First-principles data

formula & theory & remark & TS Ta···Cl distance (bond cleavage) [Å] & transition-state imaginary-mode wavenumber with immobile slab atoms, sign dropped [cm-1] & Bader charge on the adsorbate in the transition state (net) [e] & zero-point energy contribution to the forward activation barrier [eV] \\
\hline
the reaction Ta(HCl)NCl3* → TaNCl3* + HCl* on N-terminated ε-TaN(10-11) & rev-vdW-DF2 & a reactant or product has no intact minimum & 3.38 & 36 & -1.21 & 0.00 \\